Calculated properties

## intermediate in the aqueous cleavage of the Si-Br bond of SiH2(SiH3)-Br (a cluster model of silicon after a halogen's etch) by water (helped by HF), 3 further explicit waters, etchant at 1 mol/L, associative path; at this point: adduct
B3LYP-D4/C-PCM results
Si-Br distance (bond to the leaving group): 2.852 Å
Si-O distance (new bond): 1.825 Å
angle between the new bond and the bond to the leaving group: 175 degrees

## exchange reaction SiBr4(g) + Al(CH3)3(g) → SiBr3CH3(g) + Al(CH3)2Br(g)
ωB97X-D3(BJ) results
Si-Br distance (reacting bond in the first reactant): 2.18 Å
Si-Br Mayer bond order (reacting bond in the first reactant): 1.26
Hirshfeld charge on the Si in the first reactant: 0.25 e
Al-C distance (reacting bond in the second reactant): 1.96 Å
Al-C Mayer bond order (reacting bond in the second reactant): 1.05
Hirshfeld charge on the Al in the second reactant: 0.59 e

## gaseous SiBr(NMe2), name: bromo(dimethylamido)silicon
ωB97X-D3(BJ) results
Si-Br distance: 2.274 Å
Si-N distance: 1.703 Å
Br-Si-N angle: 102 degrees

## gaseous SiBr2
PBE0-D3(BJ) results
Si-Br distance (centre to ligand): 2.246 Å
intrinsic atomic orbital charge on the central Si: 0.45 e
Bader charge on the central Si: 1.34 e

## transition-state structure for vapor-phase formation of MoO2(OH)Br and SiBr(OSiH3)3 from MoO2Br2 and Si(OH)(OSiH3)3, singlet path; second reactant: a molecular model of a lone silanol; surface modeled: silica
ωB97X-D3(BJ) results
Si-Br distance (forming bond): 2.30 Å
Si-Br Mayer bond order (forming bond): 0.82

## the reactant complex of the gas-phase reaction MoO2Br2 + SiH(NH2)3 → MoH(O)2Br + SiBr(NH2)3, singlet; second reactant: a molecular model of a hydride on nitride; surface modeled: silicon nitride
ωB97X-D3(BJ) results
Si-Br distance (bond that the reaction forms): 3.84 Å
Si-Br Mayer bond order (bond that the reaction forms): 0.00

## gaseous SiBr(NMe2)2⁻, singlet, anion of: bromobis(dimethylamido)silicon
ωB97X-D3(BJ) results
Si-Br distance: 2.616 Å
Si-N distance (center to ligand): 1.779 Å
smallest Br-Si-N angle: 96 degrees
largest Br-Si-N angle: 97 degrees
N-Si-N angle: 102 degrees

## gaseous SiBr(OMe)2, name: bromodimethoxosilicon
ωB97X-D3(BJ) results
Si-Br distance: 2.250 Å
Si-O distance (center to ligand): 1.628 Å
Br-Si-O angle: 110 degrees
O-Si-O angle: 105 degrees